At the rev-vdW-DF2 level, Ru(EtCp)(dmpd) adsorbed on Ru(10-15) precovered with 5.9 CO per nm² (1.69 nm² cell, dmpd: 2,4-dimethylpentadienyl) shows a net Bader charge on the adsorbate of -0.33 e, a work function change on adsorption of -1.38 eV and a highest harmonic wavenumber of the adsorbate of 3144 cm-1.